Compound	Symmetry	Functional	Static dielectric constant ε0	experiment
lithium triniobate	P2_1/c, No. 14	r²SCAN	34.6	static permittivity = 34 (ceramic, at microwave frequency)